crystal & symmetry & theory & result \\
\hline
Bi$_{2}$K$_{2}$Se$_{6}$Sn & No. 162 & HSE06 hybrid DFT & theoretical band-gap energy 1.3 eV \\
Cr$_{2}$O$_{8}$ScTl & No. 164 & r2SCAN meta-GGA & ρ$_{calc}$ 3.99 g/cm³; E$_{hull}$ (compound itself excluded from the hull) -62 meV/atom; cohesive energy 5.17 eV/atom \\
Li$_{2}$O$_{2}$Zn & No. 154 & HSE06 hybrid DFT & theoretical band-gap energy 4.3 eV \\
I$_{6}$RaSr$_{2}$ & No. 157 & DD-RSH-CAM with spin-orbit coupling & theoretical band-gap energy 5.3 eV \\